First-principles data

Q: What does r2SCAN+U give for RbVH2P2O6 (Cmc21)?
A: The field gradient Vzz (Rb) is -0.89 ×10²¹ V/m², the field gradient's asymmetry (Rb) is 0.65, the quadrupole coupling size (Rb) is 2.88 MHz, the highest NQR line (Rb) is 1.54 MHz, the field gradient Vzz (V) is 7.06 ×10²¹ V/m² and the field gradient's asymmetry (V) is 0.89.